Calculations on Ge on Sb's site at the Sb core of the 30° Shockley partial in GaSb in F-43m (Burgers vector 1/6⟨112⟩, line along ⟨110⟩, glide plane (111), core structure: glide set, with its core atoms paired along the line, one defect per 17.3 Å of line) with HSE06 on r2SCAN geometries (remark: not checked against measurements; an electronic state is unsure) yield a most stable charge state (at the core, Fermi level at mid-gap) of -1 e and a most stable charge state (in the bulk, Fermi level at mid-gap) of -1 e.
With HSE06 on r2SCAN geometries, we obtain for an extra Co atom in amorphous SiOₓ with x = 1.5 (Fermi level at mid-gap) (remark: not checked against measurements; the glass is a bond-switching model; no lower charge was tried) a most stable charge state of 0.00 e.
Calculations on O on C's site at the C core of the Lomer edge dislocation in SiC in F-43m (Burgers vector 1/2⟨110⟩, line along ⟨110⟩, glide plane (001), core structure: 5/7 ring, one defect per 12.3 Å of line) with HSE06 on r2SCAN geometries (remark: not checked against measurements; the crystal between the cell's cores is strongly sheared) yield a most stable charge state (at the core, Fermi level at mid-gap) of 2 e, a most stable charge state (in the bulk, Fermi level at mid-gap) of 2 e, a transition level above the bulk valence band (+2/+1, at the core) of 1.57 eV, a transition level above the bulk valence band (+1/0, at the core) of 1.91 eV, a transition level above the bulk valence band (+2/+1, in the bulk) of 1.88 eV and a transition level above the bulk valence band (+1/0, in the bulk) of 2.18 eV.
With DFT-r2SCAN, we obtain for an extra Ir atom in porous OSG (SiCOH) with CH3:Si = 2:3 (EF = E_CBM − Eg/2) (remark: not checked against measurements; the glass is a bond-switching model) a most stable charge state of 0.00 e.
Calculations on an isolated Sr atom dissolved in sp²-bonded a-BN (EF = E_CBM − Eg/2) with DFT-r2SCAN (remark: not checked against measurements; the glass is a bond-switching model) yield a most stable charge state of 2 e.
With HSE06 on r2SCAN geometries, we obtain for interstitial Li at the Ga core of the perfect 60° dislocation in GaAs in F-43m (Burgers vector 1/2⟨110⟩, line along ⟨110⟩, glide plane (111), core structure: glide set, with a 5/7 ring and a single period, one defect per 16.0 Å of line) (remark: not checked against measurements) a most stable charge state (at the core, Fermi level at mid-gap) of 1 e and a most stable charge state (in the bulk, Fermi level at mid-gap) of 1 e.